DFT results

Task: estimate the scalar-relativistic MP2 result for an isolated neutral Zn–Ga atom pair (lowest electronic state found, relative to the separate atoms) (remark: not checked against measurements).
Answer: interatomic potential at 1.4 Å 16.17 eV, interatomic potential at 1.5 Å 10.73 eV, interatomic potential at 1.6 Å 6.918 eV, interatomic potential at 1.8 Å 2.745 eV, interatomic potential at 2 Å 0.891 eV and interatomic potential at 2.2 Å 0.101 eV

Task: estimate the harmonic transition-state theory on RPBE//rev-vdW-DF2 result for the elementary step SiI<sub>2</sub>N(C(CH<sub>3</sub>)(NCH<sub>3</sub>))(CH<sub>3</sub>)* → SiIN(C(CH<sub>3</sub>)(NCH<sub>3</sub>))(CH<sub>3</sub>)* + I* on CoSi(100) with mixed Co/Si termination (remark: the saddle has no imaginary mode on a rigid slab).
Answer: log10 k<sub>fwd</sub> (s⁻¹) at 200 °C 11.4, log10 k<sub>fwd</sub> (s⁻¹) at 300 °C 11.7 and log10 k<sub>fwd</sub> (s⁻¹) at 400 °C 11.9

Task: estimate the CCSD(T)//ωB97X-D3(BJ) result for gaseous SiH2(C2H4) (name: (ethylene)dihydridosilicon) (remark: not checked against measurements; the ion is at best metastable).
Answer: electron affinity (adiabatic, anion rearranged) -0.50 eV and anion VDE (rearranged anion structure) 1.21 eV

Q: What does r2SCAN ΔSCF give for an In atom (neighbours O at 2.03, 2.08, 2.10 and 2.44 Å; H at 1.78 Å; nearest metal Zn at 2.90 Å; 1.78 Å from the defect) at an O vacancy holding one H (charge +1; as H on metal; the missing O was bonded to 1 In, 1 Ga and 1 Zn; nearest metals Zn at 1.8 Å, Ga at 2.2 Å, In at 2.2 Å, Ga at 3.2 Å and Zn at 3.7 Å) in low-density amorphous structure of InGaZnO<sub>4</sub> at 4.75 grams per cubic centimetre (remark: not checked against measurements; a learned potential made the glass; without the cell's charged background, about 0.2 eV higher per unit of positive charge)?
A: The In 3d XPS binding energy shift vs. the mean over In atoms in the defect-free film is 0.23 eV.

Q: What does r2SCAN molecular dynamics give for a knocked-on nitrogen atom in AlN (P6<sub>3</sub>mc) (wurtzite structure, bonded to 4 Al, 192-atom cell at 0 K, kicked about 3° off the line of one of its bonds, away from that neighbour, 68° from pointing at a bonded neighbour, 106° from the c axis, on a line that passes 1.4 Å from the N atom 4.1 Å ahead) (remark: not checked against measurements)?
A: The stored energy of the relaxed damage for a recoil energy of 22.6 eV is 9.75 eV and the stored energy of the relaxed damage for a recoil energy of 24.8 eV is 9.55 eV.

Task: estimate the DFT-r2SCAN result for N on Si's site at the Frank partial of interstitial type in Si (Fd-3m) (Burgers vector 1/3⟨111⟩, line along ⟨110⟩, fault plane (111), core structure: 5/7 ring, with every atom fourfold, one defect per 15.4 Å of line) (remark: not checked against measurements).
Answer: (+1/0) transition level above the bulk valence band maximum for the defect in bulk material 0.14 eV and (0/-1) transition level above the bulk valence band maximum for the defect in bulk material 0.68 eV

Task: estimate the ωB97X-D3(BJ) result for the reactant complex of the gas-phase protolysis TiF4 + HN(CH3)2 → Ti(N(CH3)2)F3 + HF (singlet).
Answer: H–F separation for the bond created by the reaction 2.73 Å and Mayer bond index of the H-F bond that the reaction creates 0.00

Q: What does r2SCAN+rVV10 give for HCl on NH<sub>2</sub>-functionalized α-cristobalite SiO<sub>2</sub>(101) (4.9 NH<sub>2</sub> per nm²) (coverage 0.61 per nm², intact) (remark: the surface is metastable, as it has a lower form; at best metastable, as a reacted form is lower in r2SCAN+rVV10)?
A: The shortest H-bond distance r(H···O), adsorbate Cl-H donor is 1.85 Å and the largest Cl-H bond length change, adsorbed minus free molecule is 0.030 Å.

Q: What does r2SCAN-D4//ωB97X-D3(BJ) give for cleavage of the TiH<sub>2</sub>–H bond in gas-phase TiH<sub>3</sub> (remark: not checked against measurements)?
A: The ΔE<sub>diss</sub>(0 K) is 2.53 eV.

Q: What does transition-state theory on r2SCAN+rVV10 give for the reaction MoCl5 → MoCl4* + Cl* at a full inhibitor layer of bis(dimethylamino)dimethylsilane (bound by SiMe2(NMe2)2 → SiC6H17N2* + ½ H2; 1.2 per nm²), less one molecule per cell, on bare Pt(111) surface (1.67 nm² cell, gas at 10 Pa) (remark: not checked against measurements; the product can fall back, so it assumes a further step that takes 1 s; with estimated vibrations)?
A: The common logarithm of the net per-site reaction rate in s⁻¹ at 250 °C, competition from other reactions ignored is 0.5, the common logarithm of the net per-site reaction rate in s⁻¹ at 400 °C, competition from other reactions ignored is 0.6 and the common logarithm of the net per-site reaction rate in s⁻¹ at 550 °C, competition from other reactions ignored is 0.6.

Q: What does r2SCAN+rVV10//rev-vdW-DF2 give for the reaction Al(CH3CH(CH3)O)(N(CH3)2)* → Al(N(CH3)2)* + CH3CH(CH3)O* on Al-terminated Al3Ti(110) (remark: this method puts whole depositions too far uphill)?
A: The reaction energy with each species adsorbed separately is 0.71 eV.

Task: estimate the PBEsol ΔSCF on HSE06 geometries result for an N atom (bonded to 2 Al at 1.89 to 1.92 Å and 2 Ga at 1.94 to 1.96 Å; 1.9 Å from the defect's centre; 1.3 Å into the Al0.25Ga0.75N from the interface at the metal face (0001) of Al0.25Ga0.75N) at an Al dangling bond (backed by three N) (charge 0; spin moment 1 μB; 0.7 Å into the Al0.25Ga0.75N from the interface at the metal face (0001) of Al0.25Ga0.75N) in a stack of Si<sub>3</sub>N<sub>4</sub> on polar-face Al<sub>0.25</sub>Ga<sub>0.75</sub>N (remark: atoms' shifts narrowly missed their lab check; one small model of the interface; the mean of any spin-split line).
Answer: defect-induced shift in the N 1s binding energy of the same atom -0.01 eV

Task: estimate the r2SCAN+rVV10 result for an isolated slab with 5 metal-atom layers built from bulk ferroelectric Pca21 Hf<sub>0.5</sub>Zr<sub>0.5</sub>O<sub>2</sub> in the (111) orientation (polar axis c, Hf and Zr in alternate planes, with 2 × (OH⁻ added on the positive face and H⁺ added on the negative face) per 45 Å² cell) (remark: not checked against measurements; includes the effect of the field from its faces' net charge; it may have no barrier to the lower form; only metastable).
Answer: surface excess energy per unit area relative to the parent crystal and gaseous H<sub>2</sub>O at 0 K, averaged over both sides 0.957 J m⁻², energy with respect to the bulk monoclinic (P21/c) phase and isolated H<sub>2</sub>O at 0 K 309.8 meV per cation, energy of reaction of the pristine film with H<sub>2</sub>O, per charge pair formed on its faces (negative if exothermic) -1.998 eV and energy relative to the most stable structure found for this film 6 meV per cation

Task: estimate the RPBE//rev-vdW-DF2 result for the (100) face of Ni<sub>2</sub>Si (Pnma) (outer planes as cut: Si/Si/Ni/Ni at depths of 0.0/0.4/0.6/1.2 Å, axes: 5.0 × 3.7 × 7.0 Å) (remark: not checked against measurements).
Answer: γ<sub>surf</sub> (at mid-range chemical potentials) 1.85 J m⁻²

Q: What does PBE0-D3(BJ) give for the gas-phase reaction InEtCl2 → InHCl2 + C2H4?
A: The magnitude of the imaginary frequency at the transition state is 974 1/cm, the interatomic distance between carbon and hydrogen in the transition state, for the bond that breaks is 1.687 Å, the interatomic distance between indium and carbon in the transition state, for the bond that breaks is 2.286 Å and the forming In-H bond length in the transition state is 1.859 Å.

Q: What does rev-vdW-DF2//r2SCAN+rVV10 give for the removal of one surface atom as MgCl2(g) on hydroxylated MgO(111) surface (13.1 bridging OH per nm²) after substitution of 9.8 OH per nm² with Cl (0.92 nm² cell) (remark: not checked against measurements; a rebuilt layer, which a real surface needn't reach; an upper bound; this coverage is unstable against its neighbours, or a lower structure was missed)?
A: The energy cost of removal at the easiest site found, with any ligands abstracted from the surface is 2.10 eV.

Q: What does RPBE on rescaled r2SCAN geometries give for an extra Cl atom in amorphous Ti35Si22N43 (in one cell, at the most stable site, with nearby atoms Ti 2.51, Ti 2.56, Ti 2.70, Ti 3.05, Ti 3.09 Å away, without zero-point energy) (remark: not checked against measurements; the glass itself settled at a site, which makes this unsure; a most stable site has a host atom moved to another place, and a lower one may have been missed; a learned potential made the glass)?
A: The solution energy E<sub>sol</sub> at the lowest-energy site (per atom, referenced to Cl<sub>2</sub> gas) is -2.13 eV.

Q: What does ωB97M-V//ωB97X-D3(BJ) give for gaseous InH(NMe3) (name: hydrido(trimethylamine)indium) (remark: not checked against measurements)?
A: The vertical IE is 6.94 eV and the IP_ad is 6.70 eV.

Task: estimate the PBE0-D3(BJ)//ωB97X-D3(BJ) result for the gas-phase dissociation Ta(NtBu)(NMe2)3 → Ta(NtBu)(NMe2)2 + NMe2 (remark: not checked against measurements).
Answer: ΔE<sub>diss</sub>(0 K) 3.87 eV

Task: estimate the ωB97X-D3(BJ) result for gaseous Ta(NH2)3 (name: triamidotantalum).
Answer: center-to-ligand Ta-N separation 1.967 Å and nitrogen–tantalum–nitrogen angle 120 degrees

Task: estimate the r2SCAN + Boltzmann transport with a constant relaxation time result for ScGe (Cmcm) (r2SCAN structure, axes c < a < b) (remark: this method missed its lab check on Hall coefficients for a constant mean free path; so anisotropic that a polycrystal's value can lie far from the mean).
Answer: 295 K ordinary Hall coeff. (low field, B along a, − for electrons, + for holes) -0.628 ×10⁻¹⁰ m³/C, initial slope dρ_H/dB of the ordinary Hall resistivity for B ∥ b at 295 K (negative if electron-like) 4.88 ×10⁻¹⁰ m³/C, ordinary weak-field Hall coefficient at 295 K with the field along the c axis (negative for electron-like carriers) 9.80 ×10⁻¹⁰ m³/C and directionally averaged low-field Hall coefficient R<sub>0</sub> at T = 295 K 4.69 ×10⁻¹⁰ m³/C

Q: What does DFT-r2SCAN give for interstitial O at the asymmetric 53° grain boundary (12 -10 -2 3)/(-4 -6 10 13) in hcp Ru (site ranked 135 of 161 from the most stable by a learned potential, 0.77 solute atoms per nm²) (remark: not checked against measurements; may depend on the cell's size)?
A: The solute energy relative to that at its most favourable site in bulk Ru (negative values indicate a segregation tendency) is -0.12 eV.

Q: What does BEEF-vdW on rescaled rev-vdW-DF2 geometries give for Si in place of one Mo atom 2.1 Å below the Mo(110) surface (remark: the same calculation in rev-vdW-DF2 missed its lab check on pure metals)?
A: The substitution energy E<sub>sub</sub> (Si on the Mo site, elemental solid reference states) is -0.34 eV and the impurity segregation energy, E(this site) − E(same site type 4.4 Å deep) is 0.11 eV.

Task: estimate the rev-vdW-DF2 result for the reaction SiCl3CH3* → SiCl2CH3* + Cl* on Si-terminated ZrSi2(021) (axes c < a < b) (remark: not checked against measurements).
Answer: reaction energy with each species adsorbed separately -1.54 eV